PBEsol on HSE06 geometries gives a Ba–W defect pair (Ba<sub>Hf</sub>–W<sub>Hf</sub>) in monoclinic HfO<sub>2</sub> (No. 14) (charge -1, spin 1/2, about C1 symmetry, nucleus: Hf with 7 O at 2.04 to 2.30 Å, 3.4 Å from the atom with the most spin) (remark: hardly checked against measurements for such a metal; the isotropic part lacks core polarization) an isotropic ¹⁷⁷Hf hyperfine coupling a of 29.4 MHz and an axial ¹⁷⁷Hf hyperfine coupling b (A∥ = a + 2b) of 1.17 MHz.